When SnMg3O [Pm-3m, no. 221] is calculated with WC, the min. optical phonon freq. at Γ (imag. as negative) is 154.0 1/cm.
We ran LDA on Sn2Cr [I4/mmm, no. 139] and found that its density of states within about 0.4 eV of the Fermi energy is 0.682 states/eV per atom.